DFT results

Al₃GaO₄ in #5, +2% biaxial strain in the (001) plane by MS2 (remark: doubtful) => mean electron mass 0.92 electron masses
FeGeO₂ in #8 by r2SCAN+rVV10 => mean electron mass 4.59 electron masses
Mg₃P₂O₈ in #64 by mBJ => mean electron mass 0.50 electron masses
NaGaO₂ in #166 by MS2 => mean electron mass 0.26 electron masses
Rb₂LaYO₄ in #10 by HSE06 => mean electron mass 0.61 electron masses
HfSeH₂ in #160 by GLLB-SC => mean electron mass 0.34 electron masses
N-Nb₂O₅, +1.5% biaxial strain in the (100) plane by r2SCAN => mean electron mass 0.68 electron masses [experimental value: unstrained Nb2O5 (phase not stated): electron mass = 3 m_e (density-of-states)]
C₁₀H₁₀O₄S₂ in #2, at 6 GPa by rVV10 (remark: doubtful) => mean electron mass 1.91 electron masses
Hg₃SnSe₂Br₆ in #12 by GLLB-SC => mean electron mass 0.74 electron masses
Sr2HFBr2 in P-4m2, on the lattice of Ba2HFBr2 by MS2 => mean electron mass 0.54 electron masses
CI₃F₃Ge in #12 by HSEsol => mean electron mass 1.19 electron masses
Cu2ZnCdGa2S6 in P1, -1.2% biaxial strain in the (001) plane by LDA => mean electron mass 0.13 electron masses
MgC₂ in #136, +1.5% biaxial strain in the (110) plane by rSCAN => mean electron mass 0.44 electron masses
Cs₂ZrClBr₅ in #107 by PBEsol (remark: doubtful) => mean electron mass 1.46 electron masses
CdPbHg4Zn2Te8 in Cm by r2SCAN => mean electron mass 0.08 electron masses
titanite-type CaGe2O5 in C2/c by LDA => mean electron mass 0.34 electron masses
YBiO₄ in #141, -0.8% biaxial strain in the (001) plane by PBEsol => mean electron mass 0.23 electron masses
rutile SnO2 in P42/mnm, +3% biaxial strain in the (100) plane by HSE06 => mean electron mass 0.21 electron masses [experimental value: unstrained SnO2 (P42/mnm): electron mass = 0.3 m_e (density-of-states)]
beta-Zn2V2O7 in C2/m by PBEsol => mean electron mass 1.33 electron masses
Al₆Si₅ in #167, on the lattice of Al6Ge5 by PBEsol => mean electron mass 0.24 electron masses
C₆H₁₂N₂S₄ in #2 by r2SCAN+D3(BJ) (remark: doubtful) => mean electron mass 0.65 electron masses
Sb₄SSeTe₄, isolated sheet, +2% uniaxial strain along a shortest lattice vector, other dimensions held by PBEsol => mean electron mass 0.10 electron masses
body-centered cubic Ar by LDA+SOC => mean electron mass 0.61 electron masses [experimental value: Ar (solid, Fm-3m): electron mass = 0.5 m_e (from Wannier series of Xe impurity, impurity exciton spectra)]
CsBrCl2 in P63/mmc, +3% biaxial strain in the (0001) plane by HSE06 => mean electron mass 1.62 electron masses
Hf₂NbVO₈F₂ in #8 by PBEsol (remark: doubtful) => mean electron mass 1.61 electron masses
NiAs-type MgTe in #194, -0.5% uniaxial strain along [1-100] by GLLB-SC => mean electron mass 0.32 electron masses
C₉H₉NO₂ in #2, -1.2% biaxial strain in the (001) plane by rVV10 => mean electron mass 1.40 electron masses
RbAgC₂ in #131 by rMGGAC => mean electron mass 0.45 electron masses
CdZn₃Se₃Te in #160 by PBEsol => mean electron mass 0.07 electron masses
Pb₃HgS₄ in #1 by MS-PBEl => mean electron mass 0.29 electron masses
LiCd₂InTe₄ in #121 by PBEsol+D3(BJ) => mean electron mass 0.12 electron masses
LiAg3HfTe4 in P-43m by HSE06 => mean electron mass 0.97 electron masses